Calculated properties

## second intermediate in the aqueous cleavage of the Nb-N bond of NbO(OH)2-NHNbO(OH)2 (a cluster model of the oxidised surface of a nitride of Nb) by HF2⁻, 3 further explicit waters, etchant at 1 mol/L, a path on which the metal first binds the new group; at this point: with the bond whole and a new group other than water on the metal
ωB97M-V/SMD//B3LYP-D4 results
Nb-N WBO (bond to leaving group): 0.44
charge of the central Nb in Knizia's intrinsic atomic orbital scheme: 1.85 e
IAO charge on the leaving N: -0.97 e

## transition state in the aqueous cleavage of the Nb-N bond of NbO(OH)2-NHNbO(OH)2 (a cluster model of the oxidised surface of a nitride of Nb) by OH⁻, 3 further explicit waters, etchant at 1 mol/L, hydrolysis; at this point: Nb-N breaks
ωB97M-V/SMD//B3LYP-D4 results
Nb-N WBO (bond to leaving group): 0.17
charge of the central Nb in Knizia's intrinsic atomic orbital scheme: 1.77 e
IAO charge on the leaving N: -0.94 e